compound; system; method; remark; log10 of the net rate per site in s⁻¹ at 150 °C, ignoring competing reactions; log10 of the net rate per site in s⁻¹ at 250 °C, ignoring competing reactions; log10 of the net rate per site in s⁻¹ at 350 °C, ignoring competing reactions
amorphous SiO2 with 4.1 OH/nm²; "reaction [C2H3O2]* + HfCp(NMe2)3 → NMe2* + [C2H3O2]Hf(C5H5)(NMe2)2 (HfCp(NMe2)3 = (cyclopentadienyl)tris(dimethylamido)hafnium) at a full inhibitor layer of acetic acid (bound by AcOH + OH* → C2H3O2* + H2O; 3.4 per nm²), less one molecule per cell,, 1.45 nm² cell, gas at 10 Pa"; transition-state theory on r²SCAN+rVV10; "not checked against measurements; an unconfirmed saddle; one patch of a glass that a learned potential made; the separated products may be too high; the slab has a lower form; with estimated vibrations"; -9.3; -8.5; -8.0
bare Ru(0001); "reaction HfCp(NMe2)3 → C11H22HfN3* + H* (by C-H scission; HfCp(NMe2)3 = (cyclopentadienyl)tris(dimethylamido)hafnium) at a full inhibitor layer of 1-hexyne (bound by BuCCH → C6H9* + ½ H2; 6.3 per nm²), 1.57 nm² cell, gas at 10 Pa"; transition-state theory on optB88-vdW//r²SCAN+rVV10; "not checked against measurements; from a constrained structure, not a true saddle; the final products' energy is unknown; with estimated vibrations"; -99.5; -81.8; -69.8